hybrid DFT (HSE06) predicts that substitutional B on a threefold-coordinated C site with three Si neighbors near the 4H-SiC/SiO2 interface (polar faces) (1.0 Å deep in 4H-SiC, interface 2, C-face (000-1) 4H-SiC/SiO2) (remark: one site in one model; one charge is only metastable; this method missed its lab check) has an E(-1/-2) − EV in terms of the 4H-SiC valence band edge of 3.73 eV.